Calculated properties

formula & symmetry & system & method & remark & result \\
\hline
Ra9Sn4O17 & I-4, no. 82 & - & r2SCAN & - & energy of formation -2.48 eV/atom \\
Bi2Sn2O7 & Cc & (201) surface & r2SCAN & may be polar & surface energy 1.15 J/m2 \\
Sr3TeS2 & P-3m1, no. 164 & - & r2SCAN+rVV10 & - & bulk modulus 47 GPa \\
Ca7Sc2O10 & P-1, no. 2 & - & r2SCAN & - & energy of formation -3.35 eV/atom \\
GdHf16Ta(CN2)9N18 & P3m1, no. 156 & - & r2SCANh & - & volume 12.3 Å³/atom \\
In2Bi & P63/mmc & (10-11) surface & r2SCAN+rVV10 & perhaps lowered by a distortion & surface energy 0.49 J/m2 \\
Ag3Po2 & P-421m, no. 113 & - & r2SCAN & - & shear modulus 7 GPa; Young's modulus 20 GPa \\
Ga3P6N13 & R3m, no. 160 & - & HSE06 & - & calculated band gap 4.87 eV \\